{"compound": "hexagonal NpHS", "space_group": "P-6m2", "method": "DFT (r2SCAN)", "barycentre of the filled part of the S 3p band referenced to the valence band edge Ev [eV]": -3.61}
{"compound": "tetragonal FrEuBi", "space_group": "P4/nmm", "method": "r²SCAN+rVV10", "barycentre of the filled part of the Bi 6p band referenced to the valence band edge Ev [eV]": -1.63}
{"compound": "tetragonal Ba4In2Se2S5", "space_group": "P4/mbm", "method": "r²SCAN+rVV10", "barycentre of the filled part of the Se 4p band referenced to the valence band edge Ev [eV]": -1.83, "per-atom electron population of the occupied S(3p) states": 5.2, "barycentre of the filled part of the S 3p band referenced to the valence band edge Ev [eV]": -1.49}
{"compound": "monoclinic CsThBr5", "space_group": "C2/c", "method": "r²SCAN+rVV10", "barycentre of the filled part of the Br 4p band referenced to the valence band edge Ev [eV]": -1.24}
{"compound": "triclinic RbSb2Se4", "space_group": "P-1", "method": "r²SCAN+rVV10", "barycentre of the filled part of the Se 4p band referenced to the valence band edge Ev [eV]": -2.49}
{"compound": "C8H16Br2S2Se", "space_group": "C2/c", "method": "r²SCAN+rVV10", "barycentre of the filled part of the Br 4p band referenced to the valence band edge Ev [eV]": -1.66}
{"compound": "monoclinic Rb3Mg2US6", "space_group": "C2/m", "method": "r²SCAN+rVV10", "barycentre of the filled part of the S 3p band referenced to the valence band edge Ev [eV]": -1.85}
{"compound": "trigonal Tl2Ni3PtSe6", "space_group": "P-3m1", "method": "DFT (r2SCAN)", "barycentre of the filled part of the Pt 5d band referenced to the valence band edge Ev [eV]": -3.79, "per-atom electron population of the occupied Se(4p) states": 4.4, "barycentre of the filled part of the Se 4p band referenced to the valence band edge Ev [eV]": -3.37}